transition-state theory with Eckart tunneling on ωB97M-V//ωB97X-D3(BJ) run on the gas-phase oxidative addition IrH(CO)3 + SiH2Cl2 → IrH(SiH2Cl)Cl(CO)3 (remark: this method missed its lab check on rates; may be far slower at low pressure) finished: log10 of the reaction probability per collision (100 °C, high-pressure limit) = -13.5, log10 of the reaction probability per collision (200 °C, high-pressure limit) = -12.0, log10 of the reaction probability per collision (300 °C, high-pressure limit) = -11.0, log10 of the reaction probability per collision (400 °C, high-pressure limit) = -10.3
transition-state theory with Eckart tunneling on ωB97M-V//ωB97X-D3(BJ) run on the gas-phase ligand exchange SnH3(CH3) + AlH3 → SnH4 + AlH2(CH3) (remark: not checked against measurements) finished: log10 of the reaction probability per collision (100 °C, high-pressure limit) = -10.5, log10 of the reaction probability per collision (200 °C, high-pressure limit) = -9.1, log10 of the reaction probability per collision (300 °C, high-pressure limit) = -8.2, log10 of the reaction probability per collision (400 °C, high-pressure limit) = -7.5
transition-state theory with Eckart tunneling on ωB97M-V//ωB97X-D3(BJ) run on gas-phase oxidative addition of HF to RhCl(CO) to form RhHClF(CO) (remark: this method missed its lab check on rates; needs a change of spin, so may be far slower; another path, which needs no crossing of spins, may set the rate; may be far slower at low pressure) finished: log10 of the reaction probability per collision (100 °C, singlet path, high-pressure limit) = -11.8, log10 of the reaction probability per collision (200 °C, singlet path, high-pressure limit) = -10.0, log10 of the reaction probability per collision (300 °C, singlet path, high-pressure limit) = -8.8, log10 of the reaction probability per collision (400 °C, singlet path, high-pressure limit) = -7.9
transition-state theory with Eckart tunneling on ωB97M-V//ωB97X-D3(BJ) run on gas-phase ligand exchange MoO2(acac)2 + Al(CH3)2Cl → MoO2(acac)Cl + Al(acac)(CH3)2, acac: acetylacetonate (remark: not checked against measurements; overstated, as the saddle lies below the reactants) finished: log10 of the reaction probability per collision (100 °C, high-pressure limit) = 0.0, log10 of the reaction probability per collision (200 °C, high-pressure limit) = -0.2, log10 of the reaction probability per collision (300 °C, high-pressure limit) = -1.0, log10 of the reaction probability per collision (400 °C, high-pressure limit) = -1.8
transition-state theory with Eckart tunneling on ωB97M-V//ωB97X-D3(BJ) run on WOF3 + GeH3F abstraction channel of the gas-phase WOF4 + GeH3 reaction (remark: not checked against measurements; strong spin-orbit coupling is left out) finished: log10 of the reaction probability per collision (100 °C, high-pressure limit) = -7.2, log10 of the reaction probability per collision (200 °C, high-pressure limit) = -6.4, log10 of the reaction probability per collision (300 °C, high-pressure limit) = -5.9, log10 of the reaction probability per collision (400 °C, high-pressure limit) = -5.5
transition-state theory with Eckart tunneling on ωB97M-V//ωB97X-D3(BJ) run on protolytic elimination of HF from Mo(CH3O)F5 + CH3OH to form Mo(CH3O)2F4 in the gas phase (remark: this method missed its lab check on rates) finished: log10 of the reaction probability per collision (100 °C, high-pressure limit) = -12.0, log10 of the reaction probability per collision (200 °C, high-pressure limit) = -10.8, log10 of the reaction probability per collision (300 °C, high-pressure limit) = -10.0, log10 of the reaction probability per collision (400 °C, high-pressure limit) = -9.4